r²SCAN gives Pb₂MnNiO₅ (space group Ima2) a highest spin magnetic moment among all atomic sites of 3.550 μB. r²SCAN gives Cs4CdNi3F12 (space group R-3m) (+1.2% biaxial strain in the (0001) plane) a highest spin magnetic moment among all atomic sites of 1.749 μB, a strain energy of 1.012 meV/atom and an average in-plane stress (tensile positive) of 1.091 GPa.